Simulation summary

PBE+U gives orthorhombic lithium cadmium chromium fluoride (Li₂CdCrF₇) [Ima2, No. 46] a net magnetic moment μ of 0.27 μB per atom.
GGA-PBEsol predicts that monoclinic Ga1 In3 P3 Sb1 [Pm, No. 6] (+0.5% [010] uniaxial strain) has a total energy per atom referenced to zero strain of 0.143 meV/atom and a longitudinal stress in uniaxial tension (+) or compression (−) of 0.389 GPa.